Calculated properties

compound, symmetry, case, theory, result, expt.
Ruddlesden–Popper Sr3Ti2O7, "I4/mmm, no. 139", -, r²SCAN, low-frequency dielectric constant 131.5, "static permittivity = 57.9 (ceramic, at 2.5 GHz)"
cubic SrLa2O4, "Fd-3m, no. 227", (111)-oriented surface, r²SCAN, surface energy per unit area 1.04 J m⁻², -